Simulation summary

niobium sulfide Nb<sub>5</sub>S<sub>4</sub> [I4/m]; PET-OMat-S (machine-learned potential); ΔH<sub>f</sub>: -0.9 eV per atom
hafnium zirconium tin sulfide HfZrSn<sub>4</sub>S<sub>12</sub>, two-dimensional crystal, uniaxial strain of +2% parallel to the shortest primitive vector; PBE0@PBE; conduction band minimum below the vacuum level: 5.0 eV
strontium copper tin selenide SrCu<sub>2</sub>SnSe<sub>4</sub> [Ama2]; DFT-PBE; ΔH<sub>f</sub>: -0.7 eV per atom
AgIn<sub>3</sub> intermetallic [Immm]; DFT (LDA) (remark: doubtful); average Fermi velocity: 11.06 10⁵ m/s
yttrium aluminum oxide YAlO<sub>3</sub> [R-3c], +1% isotropic strain within the (0001) plane; DFT-PBEsol (remark: without LO-TO splitting); highest optical phonon frequency at Γ: 744 1/cm
GeScSb<sub>3</sub>S<sub>7</sub> [P3m1], [0001] axis strained uniaxially by -3%; rVV10; computed lowest direct band-gap energy E<sub>dir</sub>: 0.516 eV
Y<sub>2</sub>AgGa intermetallic [P4/mmm], at 6 GPa; DFT-PBEsol; volume per atom: 21 Å^3/atom
HfReS<sub>2</sub>Te<sub>2</sub> [P3m1]; PBE+D3(BJ); ρ: 8.417 g/cc; nearest-neighbor distance averaged over all atoms: 2.575 Å; lattice parameter along the a axis: 3.503 Å; lattice parameter c: 12.70 Å; ⟨d<sub>NN</sub>⟩ (Hf site, 6-fold coordination): 2.700 Å